Calculated properties

We ran PBEsol ΔSCF on r²SCAN+rVV10 geometries on a C atom (in CH3; bonded to 3 H, and to Si of the surface) of reacted GaMe3 (split into C2H6ClGa (with Cl from the slab, with no bond to the surface) and CH3 (on Si)) on α-cristobalite SiO2(101) slab with a surface Cl density of 4.9 atoms/nm² (coverage 0.61 × 10¹⁴ cm⁻²) (remark: its lab check passed, but had no case like this; other products may be lower) and found that its core-level C 1s binding energy (from the vacuum level of the adsorbate-free surface, calibrated to one measured line) is 289.63 eV.
When a C atom (bonded to 2 H and 2 C) of intact adsorbed Si(nPr)(OMe)3 on hydroxylated m-ZrO2(-111) at a bridging OH coverage of 4.5 nm⁻² (coverage 0.75 × 10¹⁴ cm⁻²) is calculated with PBEsol ΔSCF on r²SCAN+rVV10 geometries (remark: its lab check passed, but had no case like this; a bond of the surface opens), the core-level C 1s binding energy (from the vacuum level of the adsorbate-free surface, calibrated to one measured line) is 290.22 eV.
We ran PBEsol ΔSCF on r²SCAN+rVV10 geometries on a C atom (in a molecule with no bond to the surface; bonded to 2 H, O and C; one of 4 alike) of intact adsorbed Si(OEt)4 on β-Si3N4(0001) with 6.0 NH2 and 6.0 NH per nm² (coverage 0.67 per nm²) (remark: its lab check passed, but had no case like this) and found that its core-level C 1s binding energy (from the vacuum level of the adsorbate-free surface, calibrated to one measured line) is 290.96 eV.
We ran r²SCAN ΔSCF on r²SCAN+rVV10 geometries on a C atom (bonded to O and Cr; one of 5 alike) of intact adsorbed Cr(CO)6 on hydroxylated monoclinic HfO2(-111), with 2.3 terminal OH and 2.3 bridging OH per nm² (coverage 0.76 per nm²) (remark: its lab check passed, but had no case like this; a bond of the surface opens; less sure, as electrons probably drifted into a level that the hole pulls down) and found that its core-level C 1s binding energy (from the vacuum level of the adsorbate-free surface, calibrated to one measured line) is 291.89 eV.
When a C atom (in CH3In; bonded to 3 H and In) of reacted InMe3 (split into CH3In (on Cu) and 2 × CH3 (on Cu)) on bare Cu(100) (coverage 0.99 per nm²) is calculated with PBEsol ΔSCF on r²SCAN+rVV10 geometries (remark: its lab check passed, but had no case like this; other products may be lower; a charge-transfer final state, so the main line may lie higher), the core-level C 1s binding energy (from the Fermi level, calibrated to one measured line) is 283.95 eV.
We ran RPBE ΔSCF on r²SCAN+rVV10 geometries on a C atom (bonded to H, 2 C and Ni; one of 4 alike) of intact adsorbed NiCp2 on (0001) face of ruthenium with 25% of its hcp hollows filled by oxygen in a 2×2 superstructure (coverage 0.99 × 10¹⁴ cm⁻²) (remark: its lab check passed, but had no case like this; partly dissociated, with a bond stretched by over 18%) and found that its core-level C 1s binding energy (from the Fermi level, calibrated to one measured line) is 283.61 eV.
When a C atom (bonded to 3 C, and to O of the surface) of intact adsorbed (1,3-cyclohexadiene)(methylcyclopentadienyl)iridium on (2×2) phase of fcc-site O on Ir(111) at 1/4 ML coverage (coverage 0.98 × 10¹⁴ cm⁻²) is calculated with RPBE ΔSCF on r²SCAN+rVV10 geometries (remark: its lab check passed, but had no case like this; partly dissociated, with a bond stretched by over 18%; a bond of the surface opens), the core-level C 1s binding energy (from the Fermi level, calibrated to one measured line) is 285.40 eV.
We ran PBEsol ΔSCF on r²SCAN+rVV10 geometries on a C atom (in C11H19O2; bonded to O and 2 C; one of 2 alike) of reacted 2,2,6,6-tetramethyl-3,5-heptanedione (enol) (split into C11H19O2 (on Cu) and H (on O)) on clean (111) surface of Cu2O (coverage 0.81 × 10¹⁴ cm⁻²) (remark: its lab check passed, but had no case like this; another termination may be more stable; the surface is metastable, as it has a lower form; includes a rearrangement of the slab; other products may be lower; less sure, as electrons probably drifted into a level that the hole pulls down) and found that its core-level C 1s binding energy (from the vacuum level of the adsorbate-free surface, calibrated to one measured line) is 291.57 eV.
When a C atom (bonded to 3 H and C; one of 2 alike) of intact adsorbed acetone on clean (101) face of TiO2 in the anatase structure (coverage 0.86 × 10¹⁴ cm⁻²) is calculated with PBEsol ΔSCF on r²SCAN+rVV10 geometries, the core-level C 1s binding energy (from the vacuum level of the adsorbate-free surface, calibrated to one measured line) is 291.02 eV.
We ran PBEsol ΔSCF on r²SCAN+rVV10 geometries on a C atom (in C5H7O2, which has no bond to the surface; bonded to O and 2 C; one of 2 alike) of reacted acetylacetone (enol) (split into C5H7O2 (with no bond to the surface) and H (on N)) on GaN(10-10) with 1 ML of NH2 on Ga and 1 ML of H on N (1 ML = one per top-layer atom of that element) (coverage 1.01 × 10¹⁴ cm⁻²) (remark: its lab check passed, but had no case like this; other products may be lower) and found that its core-level C 1s binding energy (from the vacuum level of the adsorbate-free surface, calibrated to one measured line) is 290.74 eV.
We ran RPBE ΔSCF on r²SCAN+rVV10 geometries on a C atom (bonded to H, 2 C and Mo, and to W of the surface; C-C 1.45 to 1.53 Å, C-Mo 2.32 Å, C-surface W 2.33 Å) of intact adsorbed Mo(C6H6)2 on bare W(110) (coverage 0.88 per nm²) (remark: its lab check passed, but had no case like this; partly dissociated, with a bond stretched by over 18%) and found that its core-level C 1s binding energy (from the Fermi level, calibrated to one measured line) is 284.31 eV.
We ran r²SCAN ΔSCF on r²SCAN+rVV10 geometries on a C atom (in a molecule with no bond to the surface; bonded to 3 H and Pt; one of 3 alike) of intact adsorbed Pt(MeCp)Me3 on amorphous Al2O3 surface at a coverage of 7.2 OH per nm² (coverage 0.90 × 10¹⁴ cm⁻²) (remark: its lab check passed, but had no case like this; one small patch, and a learned potential made the glass; the surface is metastable, as it has a lower form) and found that its core-level C 1s binding energy (from the vacuum level of the adsorbate-free surface, calibrated to one measured line) is 288.73 eV.
We ran RPBE ΔSCF on r²SCAN+rVV10 geometries on a C atom (in C5O5W; bonded to O and W; one of 5 alike) of the adsorbed product of the step W(CO)6 → W(CO)5* + CO* on clean (100) surface of TiN (coverage 0.86 × 10¹⁴ cm⁻²) (remark: its lab check passed, but had no case like this; the program warned about the relaxation's electronic state; the product may have lower forms) and found that its core-level C 1s binding energy (from the Fermi level, calibrated to one measured line) is 285.56 eV.
When a C atom (in C5H7O2; bonded to O and 2 C; one of 2 alike) of reacted acetylacetone (enol) (split into C5H7O2 (on Y) and H (on O)) on hydroxylated (111) surface of bixbyite-type Y2O3 with a bridging OH coverage of 3.1 nm⁻² (coverage 0.52 × 10¹⁴ cm⁻²) is calculated with HSE06 ΔSCF on r²SCAN+rVV10 geometries (remark: its lab check passed, but had no case like this; other products may be lower; less sure, as electrons probably drifted into a level that the hole pulls down), the core-level C 1s binding energy (from the vacuum level of the adsorbate-free surface, calibrated to one measured line) is 291.44 eV.
When a C atom (in C4F3; bonded to C and F, and to O of the surface; C-C 1.34 Å, C-F 1.36 Å, C-surface O 1.26 Å) of reacted hexafluorobutadiene (split into 3 × F (on La) and C4F3 (on La and O)) on bare hexagonal La2O3(0001) surface (coverage 0.83 × 10¹⁴ cm⁻²) is calculated with r²SCAN ΔSCF on r²SCAN+rVV10 geometries (remark: its lab check passed, but had no case like this; other products may be lower; a little less sure, as it converged slowly), the core-level C 1s binding energy (from the vacuum level of the adsorbate-free surface, calibrated to one measured line) is 293.82 eV.
We ran r²SCAN ΔSCF on r²SCAN+rVV10 geometries on a C atom (in CO; bonded to O, and to Rh of the surface) of reacted Cr(CO)6 (split into C4CrO4 (on Rh) and 2 × CO (on Rh)) on Rh(111) (clean surface) (coverage 1.01 × 10¹⁴ cm⁻²) (remark: its lab check passed, but had no case like this; other products may be lower) and found that its core-level C 1s binding energy (from the Fermi level, calibrated to one measured line) is 285.97 eV.
When a C atom (in C2H6N; bonded to 3 H and N; one of 2 alike) of reacted W(NtBu)2(NMe2)2 (split into C10H24N3W (on Mo) and C2H6N (on Mo)) on Mo(110) (clean surface) (coverage 0.65 × 10¹⁴ cm⁻²) is calculated with RPBE ΔSCF on r²SCAN+rVV10 geometries (remark: its lab check passed, but had no case like this; other products may be lower), the core-level C 1s binding energy (from the Fermi level, calibrated to one measured line) is 285.44 eV.
We ran RPBE ΔSCF on r²SCAN+rVV10 geometries on a C atom (bonded to 3 H and C) of intact adsorbed EtSH on Pd(111) (clean surface) (coverage 0.95 × 10¹⁴ cm⁻²) (remark: its lab check passed, but had no case like this) and found that its core-level C 1s binding energy (from the Fermi level, calibrated to one measured line) is 284.72 eV.